Computed values

Within HISS, an O vacancy with added H and F near the interface of orthorhombic Hf0.5Zr0.5O2(100) on amorphous SiO2 (0.7 Å into the orthorhombic Hf0.5Zr0.5O2 from interface 1) (remark: one site in one model; a lower state of another sort isn't counted; not checked against measurements) is found to have a binding energy (positive if bound) relative to a free H atom and a free F atom (charge +2 before and after) of 8.37 eV, a binding energy (positive if bound) relative to a free H atom and a free F atom (Fermi level at the VBM of orthorhombic Hf0.5Zr0.5O2) of 8.37 eV and a binding energy (positive if bound) relative to a free H atom and a free F atom (Fermi level at mid-gap of orthorhombic Hf0.5Zr0.5O2) of 8.37 eV.